DFT results

HSE06 predicts that a sheet of GeBiSbTe4 (remark: doubtful) has an E_vac − E_CBM of 4.13 eV. LAK gives a 2D slab of gallium(II) sulfide an E_vac − E_CBM of 3.48 eV. HSE06@PBE gives a 2D slab of MoSSe (in-plane εxx = εyy = +3%) (remark: doubtful) an E_vac − E_CBM of 4.01 eV. r2SCAN predicts that a sheet of MgI2 has an E_vac − E_CBM of 2.50 eV. PBE0@PBE gives a 2D slab of AgBP₂S₆ (in-plane εxx = εyy = -1.5%) an E_vac − E_CBM of 3.68 eV. r2SCAN+SOC gives a 2D slab of platinum(IV) sulfide an E_vac − E_CBM of 4.58 eV. PBE gives a 2D slab of BiPS₃ an E_vac − E_CBM of 5.29 eV. r2SCAN gives a 2D slab of GeSc₂Te₄ (remark: doubtful: this method may have relaxed the cell to another structure than the given one) an E_vac − E_CBM of 4.79 eV. PBEsol predicts that a sheet of HfS2 (+3% biaxial strain in its plane) has an E_vac − E_CBM of 5.01 eV. HSEsol gives a 2D slab of Sb₂Se₂Te an E_vac − E_CBM of 4.64 eV. r2SCAN predicts that a 2D slab of boron nitride (in-plane εxx = εyy = -1%) has an E_vac − E_CBM of 0.78 eV. HSE06 predicts that a 2D slab of InSbSe₃ (remark: doubtful) has an E_vac − E_CBM of 4.35 eV.